Computed values

Cu4Ni4Pt (space group I4/mmm), (100)-oriented surface, 7.6 Å slab
functional: DFT-r2SCAN
density of states within about 0.2 eV of the Fermi energy: 0.664 states/eV per atom
DOS spin polarization near EF: -47.90 %
max. atomic spin moment ms: 0.879 μB

Ir2Si (space group Pnma), (001)-oriented surface, 7.6 Å slab
functional: N12
density of states within about 0.2 eV of the Fermi energy: 0.655 states/eV per atom

Co2PtNi2 (space group C2/m)
functional: DFT-r2SCAN
density of states within about 0.2 eV of the Fermi energy: 0.946 states/eV per atom
DOS spin polarization near EF: -71.02 %
max. atomic spin moment ms: 1.976 μB

YbHg2 (space group P6/mmm), (10-11) surface, 10.6 Å film
functional: HSE03
remark: doubtful
density of states within about 0.2 eV of the Fermi energy: 0.629 states/eV per atom

Ni3Sn-type La3Al (space group P63/mmc), (0001) surface, 5.4 Å film
functional: r²SCAN+SOC
density of states within about 0.2 eV of the Fermi energy: 1.253 states/eV per atom

MoW8 (space group I4/mmm), (110)-oriented surface, 20.0 Å slab
functional: DFT-r2SCAN
density of states within about 0.2 eV of the Fermi energy: 0.537 states/eV per atom

GaLa5Se4 (space group I4/m)
functional: DFT-r2SCAN
density of states within about 0.2 eV of the Fermi energy: 0.432 states/eV per atom

NiAs-type CoS (space group P63/mmc), (10-10) surface, 11.4 Å film
functional: DFT-PBEsol
density of states within about 0.2 eV of the Fermi energy: 0.807 states/eV per atom

GaNi2Ti (space group P4/mmm), (110)-oriented surface, 8.5 Å slab
functional: DFT (LDA)
density of states within about 0.2 eV of the Fermi energy: 0.796 states/eV per atom

Ni5Sc4Sr (space group P4/mmm), (110)-oriented surface, 6.8 Å slab
functional: DFT-r2SCAN
density of states within about 0.2 eV of the Fermi energy: 0.625 states/eV per atom

Co2Fe3Mn2 (space group C2/m), (110)-oriented surface, 11.4 Å slab
functional: DFT-r2SCAN
density of states within about 0.2 eV of the Fermi energy: 0.654 states/eV per atom
DOS spin polarization near EF: -53.44 %
max. atomic spin moment ms: 3.921 μB

Zn4Sc3Si2 (space group P-62m)
functional: DFT (LDA)
density of states within about 0.2 eV of the Fermi energy: 0.370 states/eV per atom